Within DFT (LDA), TiSTe [P3m1, trigonal] is found to have a DOS within ~0.4 eV of E$_{F}$ of 0.441 states/eV per atom.
Within DFT (PBE), intermetallic Ti$_{2}$NbTaAl$_{8}$ [Cm, monoclinic] is found to have a DOS within ~0.4 eV of E$_{F}$ of 0.435 states/eV per atom.
Within r²SCAN+D3(BJ), Ga substituting for Be in BeGeAs2 [R3m] (1 in 7) is found to have a DOS within ~0.4 eV of E$_{F}$ of 0.114 states/eV per atom.
Within DFT (PBE), Bi replacing Te (next to 3 Ti) in a sheet of TiPtSe$_{2}$Te$_{2}$ (1 out of 8) is found to have a DOS within ~0.4 eV of E$_{F}$ of 0.385 states/eV per atom.
Ga replacing Ge (site 2 of 2) in Pt$_{3}$PdGe$_{2}$Si$_{2}$ [Pm, monoclinic] (12.5% Ga substitution) was studied in WC, where its DOS within ~0.4 eV of E$_{F}$ equals 0.252 states/eV per atom.
A neutral C antisite on the N site (next to 5 Ta) in Ta$_{5}$NbC$_{3}$N$_{3}$ [Imm2, orthorhombic] (calculated in a cell of 36 atoms) was studied in TPSS, where its DOS within ~0.4 eV of E$_{F}$ equals 0.341 states/eV per atom.
Within DFT (PBE), a neutral As vacancy in Ta2AsP [Imm2] (36-atom cell) is found to have a DOS within ~0.4 eV of E$_{F}$ of 0.300 states/eV per atom.
ZrCo6Si5Ge [P6mm] was studied in RPBE (remark: doubtful: the average over energy may be far from the value at the Fermi level itself, and can even change the other way), where its DOS within ~0.4 eV of E$_{F}$ equals 0.602 states/eV per atom.
Within LAK, TaZrSe4 [C2/c] is found to have a DOS within ~0.4 eV of E$_{F}$ of 0.377 states/eV per atom.
Within PW91, SrCuP [P63/mmc] is found to have a DOS within ~0.4 eV of E$_{F}$ of 0.146 states/eV per atom.
CoSe [P-3m1] was studied in DFT (r2SCAN), where its DOS within ~0.4 eV of E$_{F}$ equals 0.784 states/eV per atom.
Within DFT (PBEsol), fluorite-type PtIn$_{2}$ is found to have a DOS within ~0.4 eV of E$_{F}$ of 0.415 states/eV per atom.